{"formula": "β-germanium nitride", "sg": "No. 176", "case": "(0001) surface, 6.2 Å film", "xc": "GGA-PBE", "remark": "doubtful: it includes the strain energy of another functional's geometry", "surface energy [J/m2]": 1.9}
{"formula": "Li2ZnGe", "sg": "No. 216", "case": "(110) surface, 8.6 Å film", "xc": "DFT-LDA", "work function [eV]": 3.6}
{"formula": "HfTaSSe3", "sg": "Cm", "case": "sheet, 1 layer", "xc": "PBE+D3(BJ)", "formation energy [eV/atom]": -1.0}
{"formula": "In3Sn2", "sg": "No. 12", "xc": "GGA-PBE", "remark": "without LO-TO splitting", "highest zone-center phonon [cm-1]": 98}